First-principles data

Formula	System	Theory	Remark	C_Q(¹⁷O) [MHz]
low-density a-InGaZnO4 (ρ = 4.75 g/cm³)	O atom (bonded to 2 In, 1 Ga and 1 Zn at 1.94 to 2.27 Å), defect-free, quenched sample 7	LAK on r2SCAN geometries	such values missed their lab check; a learned potential made the glass; the sign means little, as η is near 1	2.52